Calculated properties

Compound & System & Theory & Remark & Thermodynamic threshold energy at 0 K [eV] \\
\hline
the gas-phase dissociative electron attachment e⁻ + Au(CNMe) → Au + CNMe⁻ (as loosely held pieces) & CNMe: methyl isocyanide & B2GP-PLYP-D3(BJ)//ωB97X-D3(BJ) & not checked against measurements & 1.19 \\
electron-attachment-induced cleavage of vapor-phase RhBr(CO)3 into neutral Rh(CO)3 and the atomic bromine anion & - & ωB97M-V//ωB97X-D3(BJ) & not checked against measurements & -0.06 \\